Calculated properties

Within rev-vdW-DF2, the sublimation Zr2(C6H15NSi)2(NMe2)4(s) → Zr2(C6H15NSi)2(NMe2)4(g) (C6H15NSi has SMILES CC[Si]([N-2])(CC)CC) (molecular crystal, sp. gr. P21/c, Z(primitive) = 2, assumed isotypic with the Ti analogue) (remark: this method missed its lab check on differences between like compounds; this functional's sublimation energies depend on the pseudopotentials) is found to have a sublimation energy at 0 K without ZPE of 147.1 kJ/mol, a solid-to-gas enthalpy change at 298 K of 145.3 kJ/mol, an intermolecular cohesive energy (molecules fixed in their crystal conformation) of 160.0 kJ/mol and a negative of the monomer deformation energy in the crystal (−E_def) of -13.0 kJ/mol. the sublimation Fe2(StBu)2(NO)4(s) → Fe2(StBu)2(NO)4(g) (molecular solid crystallizing in C2/m, primitive cell containing 1 formula unit) was studied in r²SCAN-D4//rev-vdW-DF2 (remark: the same calculation in rev-vdW-DF2 missed its lab check on differences between like compounds), where its sublimation energy at 0 K without ZPE equals 114.5 kJ/mol, its solid-to-gas enthalpy change at 298 K equals 108.9 kJ/mol and its van der Waals (D4) contribution to the static-lattice sublimation energy equals 75.8 kJ/mol. Within r²SCAN+rVV10//rev-vdW-DF2, solid La(C11H21Si2)3 (C11H21Si2 has SMILES C[Si](C)(C)c1cc[c-]([Si](C)(C)C)c1) (molecular crystal, sp. gr. P21/c, Z(primitive) = 4, assumed isotypic with the Y analogue) (remark: the same calculation in rev-vdW-DF2 missed its lab check on differences between like compounds) is found to have a sublimation energy at 0 K without ZPE of 173.8 kJ/mol and a ΔH_sub(298 K) estimated as ΔE_static − 2RT of 168.9 kJ/mol. the sublimation Cu3(C5BrF6N2)3(s) → Cu3(C5BrF6N2)3(g) (C5BrF6N2 has SMILES FC(F)(F)c1n[n-]c(C(F)(F)F)c1Br) (molecular crystal, space group P21/c, 8 formula units per primitive cell, an ordered model of a disordered crystal) was studied in rev-vdW-DF2 (remark: this method missed its lab check on differences between like compounds; this functional's sublimation energies depend on the pseudopotentials), where its sublimation energy at 0 K without ZPE equals 179.9 kJ/mol, its ΔH_sub(298 K) estimated as ΔE_static − 2RT equals 174.9 kJ/mol, its intermolecular cohesive energy (molecules fixed in their crystal conformation) equals 188.8 kJ/mol and its negative of the monomer deformation energy in the crystal (−E_def) equals -8.9 kJ/mol. the sublimation 1/2 Mo2Cl10(s) → MoCl5(g) (molecular crystal, space group P21/c, 4 formula units per primitive cell) was studied in PBE0-D4//rev-vdW-DF2 (remark: the same calculation in rev-vdW-DF2 missed its lab check on differences between like compounds; the crystal's electronic state is unsure), where its sublimation energy at 0 K without ZPE equals 84.7 kJ/mol and its solid-to-gas enthalpy change at 298 K equals 80.0 kJ/mol. Within r²SCAN-D4//rev-vdW-DF2, the sublimation 1/2 Ti2(hmds)2(C3H9NSi)2(NMe2)2(s) → TiC11H33N3Si3(g) (C3H9NSi has SMILES C[Si](C)(C)[N-2]) (molecular solid, space group: C2/c, formula units per primitive cell: 2) (remark: the same calculation in rev-vdW-DF2 missed its lab check on differences between like compounds) is found to have a sublimation energy at 0 K without ZPE of 243.8 kJ/mol and a ΔH_sub(298 K) estimated as ΔE_static − 2RT of 238.8 kJ/mol. Within rev-vdW-DF2, the sublimation 1/2 In2(C4H7O3)2(Me)4(s) → InC6H13O3(g) (C4H7O3 has SMILES COC(=O)C(C)[O-]) (molecular crystal, space group P1, 1 formula unit per primitive cell) (remark: this method missed its lab check on differences between like compounds; this functional's sublimation energies depend on the pseudopotentials) is found to have a sublimation energy at 0 K without ZPE of 130.9 kJ/mol and a solid-to-gas enthalpy change at 298 K of 125.1 kJ/mol. Within r²SCAN-D4//rev-vdW-DF2, the sublimation Mg2(hmds)2(C7H12N3)2(s) → Mg2(hmds)2(C7H12N3)2(g) (C7H12N3 has SMILES C1CN=C2[N-]CCCN2C1) (molecular crystal, space group Pbca, 4 formula units per primitive cell, an ordered model of a disordered crystal) (remark: the same calculation in rev-vdW-DF2 missed its lab check on differences between like compounds) is found to have a sublimation energy at 0 K without ZPE of 176.1 kJ/mol, a ΔH_sub(298 K) estimated as ΔE_static − 2RT of 171.1 kJ/mol and a van der Waals (D4) contribution to the static-lattice sublimation energy of 124.4 kJ/mol. solid Dy(C11H24N3)(C5H5)2 (C11H24N3 has SMILES CC(C)[N-]C(=NC(C)(C)C)NC(C)C) (crystal type: molecular, space group: Pbca, formula units per cell: 8) was studied in rev-vdW-DF2 (remark: this method missed its lab check on differences between like compounds; this functional's sublimation energies depend on the pseudopotentials), where its sublimation energy at 0 K without ZPE equals 139.0 kJ/mol, its ΔH_sub(298 K) estimated as ΔE_static − 2RT equals 134.1 kJ/mol, its intermolecular cohesive energy (molecules fixed in their crystal conformation) equals 143.3 kJ/mol and its negative of the monomer deformation energy in the crystal (−E_def) equals -4.3 kJ/mol. solid Dy(C9H19O4Si2)3(py) (C9H19O4Si2 has SMILES C[Si](C)(C)OC(=O)C=C([O-])O[Si](C)(C)C) (molecular solid, space group: C2/c, formula units per primitive cell: 4) was studied in r²SCAN-D4//rev-vdW-DF2 (remark: the same calculation in rev-vdW-DF2 missed its lab check on differences between like compounds; the crystal wasn't fully relaxed), where its sublimation energy at 0 K without ZPE equals 186.1 kJ/mol, its ΔH_sub(298 K) estimated as ΔE_static − 2RT equals 181.2 kJ/mol and its van der Waals (D4) contribution to the static-lattice sublimation energy equals 133.2 kJ/mol. solid Cr(C12H13)2 (C12H13 has SMILES Cc1cc2c(C)ccc(C)[c-]2c1) (molecular solid, space group: P21/c, formula units per primitive cell: 6) was studied in rev-vdW-DF2 (remark: this method missed its lab check on differences between like compounds; this functional's sublimation energies depend on the pseudopotentials), where its sublimation energy at 0 K without ZPE equals 130.1 kJ/mol, its ΔH_sub(298 K) estimated as ΔE_static − 2RT equals 125.1 kJ/mol, its intermolecular cohesive energy (molecules fixed in their crystal conformation) equals 134.2 kJ/mol and its negative of the monomer deformation energy in the crystal (−E_def) equals -4.1 kJ/mol. Within rev-vdW-DF2, the sublimation 1/2 Co2(C8H17N2)4(s) → CoC16H34N4(g) (C8H17N2 has SMILES CC[N-]C(C)=NC(C)(C)C) (molecular crystal, space group P21/c, 4 formula units per primitive cell) (remark: this method missed its lab check on differences between like compounds; this functional's sublimation energies depend on the pseudopotentials) is found to have a sublimation energy at 0 K without ZPE of 127.4 kJ/mol and a ΔH_sub(298 K) estimated as ΔE_static − 2RT of 122.5 kJ/mol. Within r²SCAN+rVV10//rev-vdW-DF2, the formation of gas-phase HgI₂ from crystalline HgI₂ (layered solid with P42/nmc symmetry and 8 formula units per primitive unit cell) (remark: the same calculation in rev-vdW-DF2 missed its lab check on differences between like compounds) is found to have a sublimation energy at 0 K without ZPE of 89.9 kJ/mol and a solid-to-gas enthalpy change at 298 K of 86.2 kJ/mol. Within PBE0-D4//rev-vdW-DF2, the sublimation 1/2 Al2(C6H14NO)2(tBu)4(s) → AlC14H32NO(g) (C6H14NO has SMILES CC(C)(C)NCC[O-]) (molecular crystal, sp. gr. P21/c, Z(primitive) = 2, assumed isotypic with the Ga analogue) (remark: the same calculation in rev-vdW-DF2 missed its lab check on differences between like compounds) is found to have a sublimation energy at 0 K without ZPE of 97.9 kJ/mol and a ΔH_sub(298 K) estimated as ΔE_static − 2RT of 92.9 kJ/mol. solid Pd(C11H5F6N2)(hfac) (C11H5F6N2 has SMILES FC(F)(F)c1cc(C(F)(F)F)c(-c2ccccn2)[n-]1) (molecular solid, space group: P1̄, formula units per primitive cell: 8) was studied in rev-vdW-DF2 (remark: this method missed its lab check on differences between like compounds; this functional's sublimation energies depend on the pseudopotentials), where its sublimation energy at 0 K without ZPE equals 139.6 kJ/mol, its ΔH_sub(298 K) estimated as ΔE_static − 2RT equals 134.7 kJ/mol, its intermolecular cohesive energy (molecules fixed in their crystal conformation) equals 145.2 kJ/mol and its negative of the monomer deformation energy in the crystal (−E_def) equals -5.5 kJ/mol. Within PBE0-D4//rev-vdW-DF2, the sublimation 1/2 In2(C4H11OSi)2(CH2SiMe3)4(s) → InC12H33OSi3(g) (C4H11OSi has SMILES C[Si](C)(C)C[O-], CH2SiMe3 has SMILES C[Si](C)(C)[CH2-]) (molecular crystal, sp. gr. P1̄, Z(primitive) = 2, assumed isotypic with the Ga analogue) (remark: the same calculation in rev-vdW-DF2 missed its lab check on differences between like compounds) is found to have a sublimation energy at 0 K without ZPE of 183.3 kJ/mol and a solid-to-gas enthalpy change at 298 K of 178.5 kJ/mol. solid Fe(C12H20P)2 (C12H20P has SMILES CCc1[p-]c(CC)c(CC)c1CC) (molecular solid, space group: C2/c, formula units per primitive cell: 4) was studied in PBE0-D4//rev-vdW-DF2 (remark: the same calculation in rev-vdW-DF2 missed its lab check on differences between like compounds), where its sublimation energy at 0 K without ZPE equals 124.5 kJ/mol, its ΔH_sub(298 K) estimated as ΔE_static − 2RT equals 119.6 kJ/mol and its van der Waals (D4) contribution to the static-lattice sublimation energy equals 148.9 kJ/mol. Within PBE0-D4//rev-vdW-DF2, solid In(C8H13O3)3 (C8H13O3 has SMILES CC([O-])=CC(=O)OC(C)(C)C) (molecular crystal, sp. gr. P21/c, Z(primitive) = 4, assumed isotypic with the Fe analogue) (remark: the same calculation in rev-vdW-DF2 missed its lab check on differences between like compounds) is found to have a sublimation energy at 0 K without ZPE of 138.5 kJ/mol, a ΔH_sub(298 K) estimated as ΔE_static − 2RT of 133.6 kJ/mol and a van der Waals (D4) contribution to the static-lattice sublimation energy of 166.6 kJ/mol. the formation of gas-phase BiF₅ from crystalline BiF₅ (chain structure, space group I4/m, 1 formula unit per primitive cell) was studied in PBE0-D4//rev-vdW-DF2 (remark: the same calculation in rev-vdW-DF2 missed its lab check on differences between like compounds; the crystal's bond lengths may be wrong, to judge by measurements), where its sublimation energy at 0 K without ZPE equals 106.5 kJ/mol, its solid-to-gas enthalpy change at 298 K equals 101.8 kJ/mol and its van der Waals (D4) contribution to the static-lattice sublimation energy equals 53.8 kJ/mol. Within r²SCAN-D4//rev-vdW-DF2, solid Sn(C12H28NP2SeTe)2 (C12H28NP2SeTe has SMILES CC(C)P(=[Se])(N=P([Te-])(C(C)C)C(C)C)C(C)C) (molecular crystal, space group P21/c, 4 formula units per primitive cell) (remark: the same calculation in rev-vdW-DF2 missed its lab check on differences between like compounds) is found to have a sublimation energy at 0 K without ZPE of 189.5 kJ/mol, a ΔH_sub(298 K) estimated as ΔE_static − 2RT of 184.6 kJ/mol and a van der Waals (D4) contribution to the static-lattice sublimation energy of 134.8 kJ/mol. Within rev-vdW-DF2, the sublimation 1/2 Mg2(C8H11N2)2(tBu)2(s) → MgC12H20N2(g) (C8H11N2 has SMILES CC(C)N=Cc1ccc[n-]1) (molecular solid crystallizing in P1̄, primitive cell containing 1 formula unit) (remark: this method missed its lab check on differences between like compounds; this functional's sublimation energies depend on the pseudopotentials) is found to have a sublimation energy at 0 K without ZPE of 141.7 kJ/mol and a solid-to-gas enthalpy change at 298 K of 137.5 kJ/mol. solid Pd(C11H11N2)(hfac) (C11H11N2 has SMILES Cc1cc(C)c(-c2ccccn2)[n-]1) (ordered representation of a disordered molecular crystal, in space group P21/c, primitive cell containing 4 formula units) was studied in rev-vdW-DF2 (remark: this method missed its lab check on differences between like compounds; this functional's sublimation energies depend on the pseudopotentials), where its sublimation energy at 0 K without ZPE equals 143.6 kJ/mol, its ΔH_sub(298 K) estimated as ΔE_static − 2RT equals 138.7 kJ/mol, its intermolecular cohesive energy (molecules fixed in their crystal conformation) equals 147.1 kJ/mol and its negative of the monomer deformation energy in the crystal (−E_def) equals -3.5 kJ/mol. solid Fe(C17H31Si)2 (C17H31Si has SMILES CC(C)[Si]([C-]1C=CC(C)(C)C=C1)(C(C)C)C(C)C) (molecular solid, space group: P1̄, formula units per primitive cell: 2) was studied in r²SCAN+rVV10//rev-vdW-DF2 (remark: the same calculation in rev-vdW-DF2 missed its lab check on differences between like compounds), where its sublimation energy at 0 K without ZPE equals 176.0 kJ/mol and its ΔH_sub(298 K) estimated as ΔE_static − 2RT equals 171.0 kJ/mol. solid Ti(C11H21Si2)2(NH2) (C11H21Si2 has SMILES C[Si](C)(C)c1cc[c-]([Si](C)(C)C)c1) (molecular solid, space group: P21/c, formula units per primitive cell: 4) was studied in rev-vdW-DF2 (remark: this method missed its lab check on differences between like compounds; this functional's sublimation energies depend on the pseudopotentials), where its sublimation energy at 0 K without ZPE equals 152.4 kJ/mol, its ΔH_sub(298 K) estimated as ΔE_static − 2RT equals 147.5 kJ/mol, its intermolecular cohesive energy (molecules fixed in their crystal conformation) equals 160.1 kJ/mol and its negative of the monomer deformation energy in the crystal (−E_def) equals -7.7 kJ/mol. solid Tb(bipy)(hfac)3 (ordered representation of a disordered molecular crystal, in space group P1̄, primitive cell containing 4 formula units) was studied in r²SCAN+rVV10//rev-vdW-DF2 (remark: the same calculation in rev-vdW-DF2 missed its lab check on differences between like compounds), where its sublimation energy at 0 K without ZPE equals 197.3 kJ/mol and its ΔH_sub(298 K) estimated as ΔE_static − 2RT equals 192.4 kJ/mol. solid Mg(C12H27N2Si)2 (C12H27N2Si has SMILES CC(C)(C)[N-][Si](C)(C)CN1CCCCC1) (molecular solid, space group: P21/c, formula units per primitive cell: 4) was studied in PBE0-D4//rev-vdW-DF2 (remark: the same calculation in rev-vdW-DF2 missed its lab check on differences between like compounds), where its sublimation energy at 0 K without ZPE equals 127.7 kJ/mol, its ΔH_sub(298 K) estimated as ΔE_static − 2RT equals 122.7 kJ/mol and its van der Waals (D4) contribution to the static-lattice sublimation energy equals 151.5 kJ/mol. solid Hf(C9H19O4Si2)2(OSiMe3)2 (C9H19O4Si2 has SMILES C[Si](C)(C)OC(=O)C=C([O-])O[Si](C)(C)C) (molecular crystal, sp. gr. C2/c, Z(primitive) = 2, assumed isotypic with the Zr analogue) was studied in r²SCAN-D4//rev-vdW-DF2 (remark: the same calculation in rev-vdW-DF2 missed its lab check on differences between like compounds), where its sublimation energy at 0 K without ZPE equals 149.0 kJ/mol, its solid-to-gas enthalpy change at 298 K equals 144.6 kJ/mol and its van der Waals (D4) contribution to the static-lattice sublimation energy equals 114.7 kJ/mol. solid Fe(C10H16N)2 (C10H16N has SMILES CC(C)(C)NCc1ccc[cH-]1) (crystalline molecular solid of P21 symmetry, 2 formula units per primitive unit cell) was studied in r²SCAN-D4//rev-vdW-DF2 (remark: the same calculation in rev-vdW-DF2 missed its lab check on differences between like compounds), where its sublimation energy at 0 K without ZPE equals 120.2 kJ/mol, its ΔH_sub(298 K) estimated as ΔE_static − 2RT equals 115.3 kJ/mol and its van der Waals (D4) contribution to the static-lattice sublimation energy equals 80.5 kJ/mol. the sublimation 1/4 Tl4(OtBu)4(s) → TlC4H9O(g) (molecular crystal, space group P-43n, 8 formula units per primitive cell) was studied in r²SCAN+rVV10//rev-vdW-DF2 (remark: the same calculation in rev-vdW-DF2 missed its lab check on differences between like compounds), where its sublimation energy at 0 K without ZPE equals 152.2 kJ/mol and its ΔH_sub(298 K) estimated as ΔE_static − 2RT equals 147.2 kJ/mol. solid Ti(C8H14NO2)2(OtBu)2 (C8H14NO2 has SMILES CC1(C)COC(C(C)(C)[O-])=N1) (ordered model of a disordered molecular solid, space group P21/c, 4 formula units in the primitive cell, assumed isostructural with the zirconium analog) was studied in r²SCAN-D4//rev-vdW-DF2 (remark: the same calculation in rev-vdW-DF2 missed its lab check on differences between like compounds), where its sublimation energy at 0 K without ZPE equals 117.8 kJ/mol, its ΔH_sub(298 K) estimated as ΔE_static − 2RT equals 112.8 kJ/mol and its van der Waals (D4) contribution to the static-lattice sublimation energy equals 85.9 kJ/mol. solid Gd(C5Me5)2(C6H8N) (C6H8N has SMILES Cc1ccc(C)[n-]1) (molecular crystal, sp. gr. P21/c, Z(primitive) = 4, assumed isotypic with the Y analogue) was studied in r²SCAN-D4//rev-vdW-DF2 (remark: the same calculation in rev-vdW-DF2 missed its lab check on differences between like compounds), where its sublimation energy at 0 K without ZPE equals 133.2 kJ/mol, its ΔH_sub(298 K) estimated as ΔE_static − 2RT equals 128.2 kJ/mol and its van der Waals (D4) contribution to the static-lattice sublimation energy equals 91.5 kJ/mol. solid Er(bipy)(C6H9O2)3 (C6H9O2 has SMILES CCC(=O)C=C(C)[O-]) (molecular crystal, space group P21/c, 4 formula units per primitive cell) was studied in r²SCAN-D4//rev-vdW-DF2 (remark: the same calculation in rev-vdW-DF2 missed its lab check on differences between like compounds), where its sublimation energy at 0 K without ZPE equals 198.3 kJ/mol, its ΔH_sub(298 K) estimated as ΔE_static − 2RT equals 193.3 kJ/mol and its van der Waals (D4) contribution to the static-lattice sublimation energy equals 116.1 kJ/mol.